[r2SCAN meta-GGA] Cd4S2SeTe (space group C2, No. 5): volume = 28.5 Å³/atom
[r2SCAN meta-GGA] MoWIr6Ge8 (molybdenum tungsten iridium germanide) (space group R3, No. 146), external pressure of 4 GPa: volume = 15.1 Å³/atom